Calculated properties

We ran r2SCAN+rVV10 with HSE06 band edges on K_Sn in α-SnO (chemical potentials referenced to the elemental phases) (remark: an unsure finite-size correction; not converged with the cell's size; not checked against measurements) and found that its energy of defect formation with the Fermi level at the gap centre is -1.02 eV and its lowest-formation-energy charge state at midgap is -1 e.
When La_Sc in ordered Sc₀.₁₂₅Al₀.₈₇₅N [No. 8] (alloy with ordered site occupancies) is calculated with hybrid DFT (HSE06), the distance between La and its nearest neighbor N in the +2 charge state is 2.20 Å, the distance of the La atom from the lattice site, charge +2 is 0.17 Å, the distance between La and its nearest neighbor N in the +1 charge state is 2.22 Å and the distance of the La atom from the lattice site, charge +1 is 0.18 Å.